r2SCAN+rVV10 predicts that BiSn2SbS5 in R3m has a minimum optical phonon frequency ω_min at the Γ point (imaginary modes negative) of 26.12 cm⁻¹. DFT-r2SCAN predicts that TiLi2F6 in P-31m (+2.25% shear deformation between [0001] and [1-100]) has a minimum optical phonon frequency ω_min at the Γ point (imaginary modes negative) of 180.0 cm⁻¹, a direction-averaged optical dielectric constant of 2.461 and a directionally averaged long-wavelength refractive index of 1.569. DFT-HSE06 gives AuPd2Pt in P4/mmm a minimum optical phonon frequency ω_min at the Γ point (imaginary modes negative) of 112.4 cm⁻¹. rVV10 gives CaClI in C2/m (under uniaxial strain of -1.5% in the [001] direction) a minimum optical phonon frequency ω_min at the Γ point (imaginary modes negative) of 41.35 cm⁻¹.